DFT results

formula, case, functional, remark, Cl 2p3/2 core-electron binding energy shift (ΔCEBE) relative to Cl bound to Al in an isolated AlCl3 molecule [eV]
"H/Si(100)-(2×1) (1 ML, one H per dimer atom)", "Cl atom (in AlCl2; bonded to Al; one of 2 alike) of the adsorbed product of the step Si-H* + AlCl3 → Si-AlCl2* + HCl, coverage 0.85 per nm²", PBEsol ΔSCF on r2SCAN+rVV10 geometries, not checked against measurements; the product may have lower forms, -2.25